Computed values

At the DFT (PBEsol) level, TiSiC2 in P-4m2, tetragonal (-2% equibiaxial strain in (110)) shows a (110) out-of-plane strain of 2.405 %.
According to DFT (PBEsol), Ta2Si in I4/mcm (+1% biaxial strain in the (110) plane) has a (110) out-of-plane strain of -0.717 %.
At the DFT (r2SCAN) level, ordered Ge0.25Si0.75 in P-4m2, tetragonal (+1.2% equibiaxial strain in (110)) shows a (110) out-of-plane strain of -0.863 %.
At the DFT (PBEsol) level, body-centered tetragonal In (+1% equibiaxial strain in (110)) shows a (110) out-of-plane strain of -2.265 %.
At the DFT (PBEsol) level, ordered Ga0.5Al0.5P in P-4m2, tetragonal (+2.4% equibiaxial strain in (110)) (remark: doubtful) shows a (110) out-of-plane strain of -2.384 %.
According to DFT (PBEsol), YGaN2 in P-4m2, tetragonal (-0.75% equibiaxial strain in (110)) has a (110) out-of-plane strain of 1.062 %.
At the DFT (PBEsol) level, zinc-blende ZnTe (-1.5% equibiaxial strain in (110)) (remark: doubtful) shows a (110) out-of-plane strain of 1.362 %.